DFT results

Within RPBE, the (114) surface of NiCu12Ga3 [P4/mmm] (slab: large) is found to have an adsorption energy of atomic hydrogen at the GGA-RPBE level of -0.35 eV, a RPBE Ead(CH₃) of 1.07 eV and a RPBE-calculated ΔE_ads(H) − ΔE_ads(CH₃) of -1.42 eV. Within RPBE, Heusler ScCu₂Ga(111) surface is found to have an adsorption energy of atomic hydrogen at the GGA-RPBE level of -0.44 eV, a RPBE Ead(CH₃) of 0.37 eV and a RPBE-calculated ΔE_ads(H) − ΔE_ads(CH₃) of -0.82 eV. The (001) surface of Ti6TaPd9 [P4/mmm] was studied in RPBE, where its adsorption energy of atomic hydrogen at the GGA-RPBE level equals -0.16 eV. The (101) surface of Co3Zn2 [P41212] was studied in RPBE, where its adsorption energy of atomic hydrogen at the GGA-RPBE level equals -0.35 eV, its adsorption energy of atomic nitrogen at the GGA-RPBE level equals 0.03 eV and its difference in energy of adsorption (H minus N) at the GGA-RPBE level equals -0.38 eV.